Sr<sub>4</sub>N<sub>2</sub>HBr [R-3m], S<sub>N</sub> center, on 1 of 8 sublattice sites | HSE06 hybrid DFT (remark: doubtful) | M<sub>tot</sub> per cell 0.500 Bohr magnetons | largest single-site spin moment (m<sub>max</sub>) 0.018 Bohr magnetons
Sc2Mn2O7 [Fd-3m], Re substituting for Mn, 1 in 8 | r2SCAN+rVV10 | M<sub>tot</sub> per cell 24 Bohr magnetons | largest single-site spin moment (m<sub>max</sub>) 2.760 Bohr magnetons
sodium lanthanum thallium telluride NaLa<sub>2</sub>TlTe<sub>4</sub> [P2/m], Co<sub>Tl</sub> center, on 1 of 4 sublattice sites | r2SCAN meta-GGA | M<sub>tot</sub> per cell 2 Bohr magnetons | largest single-site spin moment (m<sub>max</sub>) 1.896 Bohr magnetons
hafnium vanadium fluoride HfVF<sub>6</sub> [Fm-3m], Va<sub>F</sub> (q = 0) center, 32 atoms/cell | DFT (PBEsol) | M<sub>tot</sub> per cell 13 Bohr magnetons | largest single-site spin moment (m<sub>max</sub>) 2.257 Bohr magnetons
CaZn7O8 [P3m1], Li substituting for Zn (site 1 of 3), 14.3% Li | r2SCAN+rVV10 (remark: doubtful) | M<sub>tot</sub> per cell 0.405 Bohr magnetons | largest single-site spin moment (m<sub>max</sub>) 0.052 Bohr magnetons
ZnBe<sub>3</sub>S<sub>2</sub>Se<sub>2</sub> [Cmm2], As<sub>S</sub> center, on 1 of 8 sublattice sites | PBEsol+D3(BJ) (remark: doubtful: the moment doesn't fit the electron count, so bands are partly filled on this k-mesh) | M<sub>tot</sub> per cell 0.630 Bohr magnetons | largest single-site spin moment (m<sub>max</sub>) 0.126 Bohr magnetons
strontium rhenium oxide SrReO<sub>3</sub> [C2/m], Nb<sub>Re</sub> center, on 1 of 6 sublattice sites | DFT (PBEsol) | M<sub>tot</sub> per cell 2 Bohr magnetons | largest single-site spin moment (m<sub>max</sub>) 0.550 Bohr magnetons
potassium tantalum iron oxide K<sub>3</sub>Ta<sub>2</sub>FeO<sub>9</sub> [P-3m1], Vac<sub>Ta</sub> (q = 0) center, 30 atoms/cell | r2SCAN+rVV10 | M<sub>tot</sub> per cell 11 Bohr magnetons | largest single-site spin moment (m<sub>max</sub>) 2.232 Bohr magnetons
SnGeO<sub>4</sub> [Cmmm], As<sub>O</sub> center (next to 2 Ge and 1 Sn), on 1 of 16 sublattice sites | r2SCAN meta-GGA | M<sub>tot</sub> per cell 1 Bohr magnetons | largest single-site spin moment (m<sub>max</sub>) 0.456 Bohr magnetons
Hf<sub>2</sub>GeSiO<sub>8</sub> [Cmm2], vanadium-for-silicon substitution, on 1 of 4 sublattice sites | DFT (PBEsol) | M<sub>tot</sub> per cell 1 Bohr magnetons | largest single-site spin moment (m<sub>max</sub>) 0.776 Bohr magnetons
CuAu-ordered InCuS<sub>2</sub> [P-4m2], Ir<sub>In</sub> center, on 1 of 8 sublattice sites | r2SCAN+rVV10 | M<sub>tot</sub> per cell 2 Bohr magnetons | largest single-site spin moment (m<sub>max</sub>) 0.960 Bohr magnetons
Zn<sub>2</sub>HgS<sub>2</sub>Se [R3m], As<sub>S</sub> center (next to 4 Zn), on 1 of 8 sublattice sites | r2SCAN+rVV10 (remark: doubtful: the moment doesn't fit the electron count, so bands are partly filled on this k-mesh) | M<sub>tot</sub> per cell 0.553 Bohr magnetons | largest single-site spin moment (m<sub>max</sub>) 0.072 Bohr magnetons
magnesium cadmium zinc selenide MgCd<sub>6</sub>ZnSe<sub>8</sub> [P-42m], Sb<sub>Se</sub> center (next to 3 Cd and 1 Mg), on 1 of 16 sublattice sites | rev-vdW-DF2 (remark: doubtful) | M<sub>tot</sub> per cell 0.335 Bohr magnetons | largest single-site spin moment (m<sub>max</sub>) 0.078 Bohr magnetons
CaZrSi2O7 [C2], Al substituting for Si, 1 in 6 | DFT (PBEsol) | M<sub>tot</sub> per cell 1 Bohr magnetons | largest single-site spin moment (m<sub>max</sub>) 0.210 Bohr magnetons
Na2CdSnBr6 [R3], neutral Br interstitial, 30-atom cell | DFT (PBEsol) (remark: doubtful: the moment doesn't fit the electron count, so bands are partly filled on this k-mesh) | M<sub>tot</sub> per cell 0.778 Bohr magnetons | largest single-site spin moment (m<sub>max</sub>) 0.175 Bohr magnetons
manganese platinum sulfide Mn<sub>3</sub>PtS<sub>8</sub> [R-3m], Pt<sub>S</sub> (q = 0) center (next to 3 Mn), 24 atoms/cell | r2SCAN+rVV10 | M<sub>tot</sub> per cell 18 Bohr magnetons | largest single-site spin moment (m<sub>max</sub>) 3.163 Bohr magnetons
calcium zirconium selenide Ca<sub>6</sub>ZrSe<sub>8</sub> [Fm-3m], Ca<sub>i</sub> (q = 0) center, 30 atoms/cell | AM05 (remark: doubtful: the moment doesn't fit the electron count, so bands are partly filled on this k-mesh) | M<sub>tot</sub> per cell 0.797 Bohr magnetons | largest single-site spin moment (m<sub>max</sub>) 0.332 Bohr magnetons
tin sulfide SnS<sub>2</sub> [I4<sub>1</sub>/amd], Fe<sub>Sn</sub> center, on 1 of 8 sublattice sites | DFT (PBEsol) | M<sub>tot</sub> per cell 2 Bohr magnetons | largest single-site spin moment (m<sub>max</sub>) 1.686 Bohr magnetons
monoclinic fergusonite NbLuO<sub>4</sub>, Mn<sub>Nb</sub> center, on 1 of 4 sublattice sites | rev-vdW-DF2 | M<sub>tot</sub> per cell 2 Bohr magnetons | largest single-site spin moment (m<sub>max</sub>) 1.592 Bohr magnetons
ZnWO4 [P2/c], Ag substituting for Zn, 1 in 4 | DFT (PBEsol) (remark: doubtful: the moment doesn't fit the electron count, so bands are partly filled on this k-mesh) | M<sub>tot</sub> per cell 0.718 Bohr magnetons | largest single-site spin moment (m<sub>max</sub>) 0.315 Bohr magnetons
francium nickel sulfide Fr<sub>2</sub>Ni<sub>3</sub>S<sub>4</sub> [Fmmm], Vac<sub>Ni</sub> (q = 0) center (site 1 of 2), 36 atoms/cell | BEEF-vdW | M<sub>tot</sub> per cell 2 Bohr magnetons | largest single-site spin moment (m<sub>max</sub>) 0.207 Bohr magnetons
rubidium potassium sodium antimonide RbKNaSb [F-43m], Vac<sub>Na</sub> (q = 0) center, 32 atoms/cell | DFT (PBEsol) (remark: doubtful: the moment doesn't fit the electron count, so bands are partly filled on this k-mesh) | M<sub>tot</sub> per cell 0.781 Bohr magnetons | largest single-site spin moment (m<sub>max</sub>) 0.045 Bohr magnetons
geikielite (MgTiO3) [R-3], Cr substituting for Mg, 1 in 14 | r2SCAN meta-GGA | M<sub>tot</sub> per cell 4 Bohr magnetons | largest single-site spin moment (m<sub>max</sub>) 2.821 Bohr magnetons
SiC, P<sub>Si</sub> center in a sheet, x_P = 4.17% | WC | M<sub>tot</sub> per cell 0.998 Bohr magnetons | largest single-site spin moment (m<sub>max</sub>) 0.168 Bohr magnetons
FeLiSiO<sub>4</sub> [Pc], Vac<sub>O</sub> (q = 0) center (site 3 of 4), 28 atoms/cell | r2SCAN+rVV10 | M<sub>tot</sub> per cell 20 Bohr magnetons | largest single-site spin moment (m<sub>max</sub>) 3.900 Bohr magnetons
ilmenite-type SnCaO<sub>3</sub>, Pd<sub>Ca</sub> center, on 1 of 6 sublattice sites | r2SCAN+D3(BJ) | M<sub>tot</sub> per cell 2 Bohr magnetons | largest single-site spin moment (m<sub>max</sub>) 1.356 Bohr magnetons
Ruddlesden-Popper TiSr<sub>2</sub>O<sub>4</sub>, Na<sub>Ti</sub> center, on 1 of 5 sublattice sites | DFT (PBEsol) | M<sub>tot</sub> per cell 3 Bohr magnetons | largest single-site spin moment (m<sub>max</sub>) 0.410 Bohr magnetons
scandium indium aluminum nitride ScInAl<sub>6</sub>N<sub>8</sub> [P3m1], Vac<sub>N</sub> (q = 0) center (site 4 of 8), 48 atoms/cell | r2SCAN meta-GGA (remark: doubtful: the moment doesn't fit the electron count, so bands are partly filled on this k-mesh) | M<sub>tot</sub> per cell 0.625 Bohr magnetons | largest single-site spin moment (m<sub>max</sub>) 0.030 Bohr magnetons
lonsdaleite Si, Mn<sub>Si</sub> center, on 1 of 72 sublattice sites | r2SCAN+rVV10 | M<sub>tot</sub> per cell 3.067 Bohr magnetons | largest single-site spin moment (m<sub>max</sub>) 3.493 Bohr magnetons
In2GaPAs2 [P3m1], neutral Ga vacancy (next to 3 As and 1 P), 48-atom cell | r2SCAN meta-GGA (remark: doubtful: the moment doesn't fit the electron count, so bands are partly filled on this k-mesh) | M<sub>tot</sub> per cell 1.666 Bohr magnetons | largest single-site spin moment (m<sub>max</sub>) 0.223 Bohr magnetons
Ga<sub>3</sub>CuAs<sub>2</sub>Se<sub>2</sub> [P-4m2], Co<sub>Cu</sub> center, on 1 of 4 sublattice sites | DFT (PBEsol) | M<sub>tot</sub> per cell 2.075 Bohr magnetons | largest single-site spin moment (m<sub>max</sub>) 1.736 Bohr magnetons
ilmenite-type VCuO<sub>3</sub> [R-3], In<sub>Cu</sub> center, on 1 of 8 sublattice sites | r2SCAN meta-GGA | M<sub>tot</sub> per cell 2 Bohr magnetons | largest single-site spin moment (m<sub>max</sub>) 0.923 Bohr magnetons